Calculated properties

Task: estimate the DFT (r2SCAN) result for double perovskite Sr₂YbSbO₆ (absolute temperature 600 K).
Answer: cubic anharmonic force as a percentage of the harmonic force at classical thermal displacements 20, four-phonon percentage of the total scattering rate of heat-carrying phonons 16 and percentage of κ_lat carried by phonon coherences 27

Task: estimate the r2SCAN+rVV10 result for Br2 Eu1 (No. 85).
Answer: upper limit of the phonon spectrum 164 cm-1, highest zone-center longitudinal optical phonon frequency 163 cm-1, average phonon frequency 93 cm-1, Debye temperature θ_D from the average phonon frequency 178 K, widest gap in the phonon density of states 0 cm-1 and ZPVE 17.3 meV atom⁻¹

Task: estimate the DFT (r2SCAN) result for Na3SbO4 (P2/c).
Answer: wavenumber of the most intense infrared band 352 cm-1, integrated intensity of the strongest infrared absorption band 755 km/mol, total integrated IR intensity 3364 km/mol and highest polar longitudinal optical phonon frequency 682 cm-1

Q: What does r2SCAN+U give for Co1 F6 Sn1 (No. 148) (remark: without LO-TO splitting)?
A: The maximum zone-center phonon frequency (no LO-TO splitting) is 610 cm-1.